Calculated properties

CaGeIrO₆ (#163), at a temperature of 300 K
functional: r2SCAN
50% quantile of the κ_L-weighted phonon frequency distribution: 74 cm⁻¹
90% quantile of the κ_L-weighted phonon frequency distribution: 144 cm⁻¹

VBr2 (P-3m1), at 300 K
functional: r2SCAN+U+rVV10
50% quantile of the κ_L-weighted phonon frequency distribution: 61 cm⁻¹
90% quantile of the κ_L-weighted phonon frequency distribution: 102 cm⁻¹

La2ScAlS6 (P21/c), at 300 K
functional: r2SCAN
50% quantile of the κ_L-weighted phonon frequency distribution: 49 cm⁻¹
90% quantile of the κ_L-weighted phonon frequency distribution: 217 cm⁻¹

potassium lithium tantalum oxide KLi₆TaO₆ (#166), at a temperature of 600 K
functional: r2SCAN
50% quantile of the κ_L-weighted phonon frequency distribution: 75 cm⁻¹
90% quantile of the κ_L-weighted phonon frequency distribution: 359 cm⁻¹

SnB4O7 (Pmn21), at 300 K
functional: r2SCAN
50% quantile of the κ_L-weighted phonon frequency distribution: 200 cm⁻¹
90% quantile of the κ_L-weighted phonon frequency distribution: 498 cm⁻¹

P₂Se (#11), at a temperature of 600 K
functional: r2SCAN+rVV10
50% quantile of the κ_L-weighted phonon frequency distribution: 62 cm⁻¹
90% quantile of the κ_L-weighted phonon frequency distribution: 191 cm⁻¹

CdGeAsP (#24), at a temperature of 600 K
functional: r2SCAN
50% quantile of the κ_L-weighted phonon frequency distribution: 32 cm⁻¹
90% quantile of the κ_L-weighted phonon frequency distribution: 86 cm⁻¹

In(IO₃)₃ (indium iodate) (#173), at a temperature of 300 K
functional: r2SCAN
50% quantile of the κ_L-weighted phonon frequency distribution: 28 cm⁻¹
90% quantile of the κ_L-weighted phonon frequency distribution: 142 cm⁻¹

ordered Ga₀.₂₅Al₀.₇₅As (#215), at a temperature of 300 K
functional: r2SCAN
50% quantile of the κ_L-weighted phonon frequency distribution: 65 cm⁻¹
90% quantile of the κ_L-weighted phonon frequency distribution: 122 cm⁻¹

Sr₃SiO₅ (tristrontium silicate) (#130), at a temperature of 300 K
functional: r2SCAN
50% quantile of the κ_L-weighted phonon frequency distribution: 56 cm⁻¹
90% quantile of the κ_L-weighted phonon frequency distribution: 307 cm⁻¹

Zn2GeO4 (P4122), at 600 K
functional: r2SCAN
50% quantile of the κ_L-weighted phonon frequency distribution: 57 cm⁻¹
90% quantile of the κ_L-weighted phonon frequency distribution: 106 cm⁻¹

scheelite-type yttrium orthovanadate (#88), at a temperature of 300 K
functional: r2SCAN
50% quantile of the κ_L-weighted phonon frequency distribution: 88 cm⁻¹
90% quantile of the κ_L-weighted phonon frequency distribution: 239 cm⁻¹

La₂OSe₂ (#62), at a temperature of 600 K
functional: r2SCAN+rVV10
50% quantile of the κ_L-weighted phonon frequency distribution: 39 cm⁻¹
90% quantile of the κ_L-weighted phonon frequency distribution: 124 cm⁻¹

lanthanum nickel gallium sulfide La₃NiGaS₇ (#173), at a temperature of 300 K
functional: r2SCAN
50% quantile of the κ_L-weighted phonon frequency distribution: 34 cm⁻¹
90% quantile of the κ_L-weighted phonon frequency distribution: 82 cm⁻¹

andalusite (Al₂SiO₅), at a temperature of 300 K
functional: r2SCAN
50% quantile of the κ_L-weighted phonon frequency distribution: 94 cm⁻¹
90% quantile of the κ_L-weighted phonon frequency distribution: 276 cm⁻¹

Al₂ScCON (#166), at a temperature of 600 K
functional: r2SCAN
50% quantile of the κ_L-weighted phonon frequency distribution: 112 cm⁻¹
90% quantile of the κ_L-weighted phonon frequency distribution: 359 cm⁻¹

FeSeS (#31), at a temperature of 600 K
functional: r2SCAN
50% quantile of the κ_L-weighted phonon frequency distribution: 121 cm⁻¹
90% quantile of the κ_L-weighted phonon frequency distribution: 238 cm⁻¹

harmunite (calcium ferrite), at a temperature of 600 K
functional: r2SCAN+U
50% quantile of the κ_L-weighted phonon frequency distribution: 99 cm⁻¹
90% quantile of the κ_L-weighted phonon frequency distribution: 250 cm⁻¹

scandium iron silicide ScFe₂Si₂ (#57), at a temperature of 600 K
functional: r2SCAN
50% quantile of the κ_L-weighted phonon frequency distribution: 112 cm⁻¹
90% quantile of the κ_L-weighted phonon frequency distribution: 240 cm⁻¹

manganese chromium tin oxide MnCrSnO₆ (#102), at a temperature of 600 K
functional: r2SCAN+U
50% quantile of the κ_L-weighted phonon frequency distribution: 91 cm⁻¹
90% quantile of the κ_L-weighted phonon frequency distribution: 267 cm⁻¹

silver magnesium zinc fluoride AgMgZnF₆ (#15), at a temperature of 300 K
functional: r2SCAN
50% quantile of the κ_L-weighted phonon frequency distribution: 56 cm⁻¹
90% quantile of the κ_L-weighted phonon frequency distribution: 154 cm⁻¹

CdSeO₃ (cadmium selenite) (#62), at a temperature of 300 K
functional: r2SCAN
50% quantile of the κ_L-weighted phonon frequency distribution: 55 cm⁻¹
90% quantile of the κ_L-weighted phonon frequency distribution: 143 cm⁻¹

magnesium titanium vanadium oxide MgTi₂VO₆ (#146), at a temperature of 300 K
functional: r2SCAN+U
50% quantile of the κ_L-weighted phonon frequency distribution: 103 cm⁻¹
90% quantile of the κ_L-weighted phonon frequency distribution: 225 cm⁻¹

MgSnAsP (I212121), at 300 K
functional: r2SCAN+rVV10
50% quantile of the κ_L-weighted phonon frequency distribution: 40 cm⁻¹
90% quantile of the κ_L-weighted phonon frequency distribution: 90 cm⁻¹